Computed values

At the PBEsol level, Zr substituting for Pt (site 2 of 2) in D022 VPt3 (I4/mmm) (1 in 27) shows a density of states within about 0.4 eV of the Fermi level of 0.896 states/eV per atom, a spin polarisation near the Fermi level of 21.08 %, a net spin moment of the cell of 4.982 μB and a largest spin moment on one atom of 0.697 μB.
At the WC level, the (10-10) UHg2 surface (No. 191) (4.4-Å-thick slab) shows a magnetic moment of 1.28 μB/atom.